First-principles data

orthorhombic Mo3Cr13 [Amm2], substitutional vanadium impurity at the chromium site (site 3 of 7), sublattice concentration 1/26 | DFT-PBEsol | electronic density of states near the Fermi level (within about 0.4 eV) 0.806 states/eV per atom